Computed values

At the r²SCAN on HSE06 geometries level, Cl on O's site next to Si on Al's site in α-Al2O3 (R-3c) (charge -1, spin 1/2, about C1 symmetry) shows a net spin on all the Al atoms of 0.07 electrons, a net spin on all the Cl atoms of 0.07 electrons, a net spin on all the O atoms of 0.31 electrons and a net spin on all the Si atoms of 0.55 electrons.